First-principles data

Task: estimate the PET-MAD-S 1.6 (machine-learned potential) result for ordered Cd0.25Mg0.75S0.5Te0.5 (#6).
Answer: enthalpy of formation -1.1 eV/atom

Task: estimate the optB86b-vdW result for Ti2NbPd (Fm-3m).
Answer: enthalpy of formation -0.3 eV/atom

Task: estimate the PBEsol result for Zn3Se2Te (#21).
Answer: enthalpy of formation -0.6 eV/atom

Q: What does PBEsol give for ordered Sn0.25Ge0.75Pb2 (#156)?
A: The enthalpy of formation is 0.3 eV/atom.

Task: estimate the r2SCAN result for Pd3ScMg2 (#123).
Answer: enthalpy of formation -0.8 eV/atom

Task: estimate the optB88-vdW result for YIr (P63/mmc).
Answer: enthalpy of formation -0.9 eV/atom
As measured, YIr (phase not stated) has a formation enthalpy of -132 kJ/mol (298 K, high temperature calorimetry).

Q: What does PET-OMAD-S (machine-learned potential) give for ordered Cd0.625Hg0.125Zn0.25Te (#156)?
A: The enthalpy of formation is -0.3 eV/atom.

Task: estimate the PBEsol result for Ga2STe2 (#44).
Answer: enthalpy of formation -0.4 eV/atom

Q: What does r²SCAN+rVV10 give for MnHg5Se2Te4 (#156) (remark: not the ground state)?
A: The enthalpy of formation is -0.2 eV/atom.

Task: estimate the HSE06 result for MoV2Ti (#225) (remark: doubtful: it includes the strain energy of another functional's geometry).
Answer: enthalpy of formation 0.0 eV/atom

Task: estimate the PBEsol result for SnHfO (#156).
Answer: enthalpy of formation -1.6 eV/atom

Q: What does LDA give for BaAg2SiSTe3 (Cm)?
A: The enthalpy of formation is -0.6 eV/atom.

Q: What does r2SCAN give for Ta2Ca3O8 (#12)?
A: The enthalpy of formation is -3.2 eV/atom.

Task: estimate the r2SCAN result for InAg2NaCl6 (#146).
Answer: enthalpy of formation -1.2 eV/atom

Q: What does PBEsol+D3(BJ) give for YSF (#186)?
A: The enthalpy of formation is -3.0 eV/atom.

Q: What does PET-MAD-S 1.6 (machine-learned potential) give for InAu2CaS4 (#121)?
A: The enthalpy of formation is -0.8 eV/atom.

Q: What does PBEsol give for ordered Cs0.75Rb1.25Te (#6)?
A: The enthalpy of formation is -1.0 eV/atom.

Q: What does vdW-DF3-opt1 give for Rb2SrSn2Se4 (C2/m)?
A: The enthalpy of formation is -1.1 eV/atom.

Q: What does SCAN give for Au3V2Nb (#123)?
A: The enthalpy of formation is -0.2 eV/atom.

Q: What does RPA@r²SCAN give for Li4OBr2 (#139)?
A: The enthalpy of formation is -1.9 eV/atom.

Q: What does r2SCAN give for CaLaSi4 (#191)?
A: The enthalpy of formation is -0.5 eV/atom.

Q: What does r2SCAN give for ordered YAl0.25Ga0.75O3 (#2)?
A: The enthalpy of formation is -3.2 eV/atom.

Q: What does LDA give for MoAlSi (P3212) (remark: doubtful: it includes the strain energy of another functional's geometry)?
A: The enthalpy of formation is -0.5 eV/atom.

Q: What does PET-MAD-S 1.6 (machine-learned potential) give for GaCdAsS (#160)?
A: The enthalpy of formation is -0.6 eV/atom.

Q: What does RPA@r²SCAN give for AlZnCuPd (#99)?
A: The enthalpy of formation is -0.5 eV/atom.

Task: estimate the LDA result for PbNb2O6 (C2/m) (remark: doubtful: it includes the strain energy of another functional's geometry).
Answer: enthalpy of formation -2.7 eV/atom

Q: What does HSE06 give for RhMo (#123)?
A: The enthalpy of formation is -0.2 eV/atom.

Q: What does HSE06 give for Hf2AlNaO6 (#146)?
A: The enthalpy of formation is -3.2 eV/atom.

Task: estimate the MS2 result for InSc2Ag (#47).
Answer: enthalpy of formation -0.4 eV/atom

Q: What does HSE06 give for GaCuTa4 (#97) (remark: doubtful: it includes the strain energy of another functional's geometry)?
A: The enthalpy of formation is -0.1 eV/atom.

Task: estimate the LDA result for Sn2ReZrS8 (#12).
Answer: enthalpy of formation -0.8 eV/atom

Task: estimate the LAK result for LiTi2Sb3 (#115).
Answer: enthalpy of formation -0.3 eV/atom